Calculated properties

[ωB97M-V/SMD//B3LYP-D4] aqueous GeH(SiH3)F-SiH3 + OH⁻ reaction (Ge–Si cleavage, SiGe cluster model), extra explicit waters: 3, etchant: 1 M, mechanism: associative (remark: this method missed its lab check; in ωB97M-V/SMD it lies below a neighboring minimum, so is no barrier from that side): G(TS1) − ΣG(isolated reactants) at 25 °C (Ge–O bond formation and 2 H transfers) = 31.3 kJ/mol
[r2SCAN+rVV10 on rescaled r2SCAN geometries] trinickel aluminide (Ni3Al) in Pm-3m, bound C–vacancy pair, with the vacancy on the Ni site,, C coordinated by 5 Ni, vacancy formation energy included, referenced to diamond and elemental Ni (remark: not checked against measurements; run without spin, though r2SCAN would give the crystal moments): solution energy without ZPE correction = 1.21 eV
[harmonic transition-state theory on RPBE//rev-vdW-DF2] the reaction SiH3N(CH3)2* → N(CH3)2* + SiH3* on Si-terminated tetragonal MoSi2(112) precovered with 12.1 O per nm², 1.24 nm² cell (remark: the layer has a lower arrangement that the search missed; the surface itself rearranges; may include a further rebuilding of the surface; any barrier to entering the layer is left out; may be too fast, as any rise to the separated fragments isn't counted): log₁₀ of the reaction probability per gas-surface collision at 300 °C, without blocking by the layer = -17.4
[HSE06 on r2SCAN geometries] amorphous indium gallium oxide with an atomic In:Ga ratio of 1:1, In atom (bonded to 6 O; 2.61 Å from the defect) at interstitial H (charge +1; as a hydroxyl; nearest metals In at 2.6 Å, In at 2.7 Å, In at 2.7 Å, In at 3.0 Å and Ga at 3.0 Å) (remark: such values missed their lab check, which had only other elements; a learned potential made the glass; includes a lasting rearrangement of the glass): ¹¹⁵In NQCC (C_Q) = -102 MHz
[LDA + Landauer transport] the fcc Cu(001) / 15.6 O atoms per nm² / fcc Cu(001) junction, listed from the bottom up, close-packed rows parallel (remark: the same calculation in r2SCAN missed its lab check on sharp joins of pure metals; an idealized interface; its magnetic state is unsure; a lower structure may exist): specific resistance = 3.28 fΩ m², mean probability of electron backscattering at the interface = 78.5 %, area-normalized Landauer conductance = 0.2397 ×10¹⁵ S/m²
[r²SCAN] low-density amorphous InGaZnO4 (5.24 g/cm³), Ga atom (with a share of the trapped electrons; neighbours O at 1.85, 1.91 and 1.93 Å; nearest metal In at 2.60 Å; 2.54 Å from the defect) at interstitial H (charge -1; as a hydroxyl; nearest metals Ga at 2.5 Å, In at 2.6 Å, In at 2.8 Å, In at 2.8 Å and In at 3.1 Å) (remark: such values missed their lab check; a learned potential made the glass; metals trap two of the electrons, and in HSE06 such forms are almost never as stable as charge +1): ⁷¹Ga quadrupolar coupling constant C_Q = -26.5 MHz, EFG tensor asymmetry = 0.48
[r2SCAN+rVV10] ZrO2(-111) (monoclinic, clean surface), C atom (bonded to 2 C and N) of intact adsorbed aniline, areal coverage of 0.75 per square nanometer: carbon–carbon bond length = 1.40 angstrom, carbon–nitrogen bond length = 1.43 angstrom, height z (z = 0 at the top heavy atom of the adsorbate-free surface) = 1.6 angstrom
[rev-vdW-DF2] reaction Ru(acac)* → Ru* + acac* on Al-terminated RuAl(100), acac: acetylacetonate (remark: this method puts whole depositions too far uphill): Δ_rE for separately adsorbed species = 0.35 eV
[HSE06-D3//r2SCAN+rVV10] MoO2Cl2 adsorbate on dimerized Si0.5Ge0.5(100), 2×1 reconstruction, every dimer atom carrying exactly one H, intact molecule, surface coverage 0.82 nm^-2 (remark: not checked against measurements; one random arrangement of the alloy; at best metastable, as a reacted form is lower in r2SCAN+rVV10): adsorption energy E_ads (negative = exothermic) = -0.67 eV
[LDA] planar-constrained hexagonal h-ZnO with 33.3% of the cations replaced by Mg, epitaxial constraint: wurtzite-phase (0001), biaxial strain 0%, single quasirandom configuration, Zn32Mg16O48 (remark: not checked against measurements): a-axis lattice parameter = 3.205 angstrom, c = 4.651 angstrom
[ωB97M-V//ωB97X-D3(BJ)] gaseous ZrF(NH2)⁻, anion of: amidofluorozirconium: 2S+1 (ground state) = 2
[rev-vdW-DF2] SiHCH3 on the Si-terminated (111) surface of NiSi2: shortest Si-Ni distance (adsorbate Si, surface Ni) = 2.37 angstrom, nearest-neighbour distance from adsorbate Si to surface Si = 2.46 angstrom, C–H bond length in the adsorbate = 1.10 angstrom, C–Si bond length in the adsorbate = 1.88 angstrom, Si–H bond length in the adsorbate = 1.50 angstrom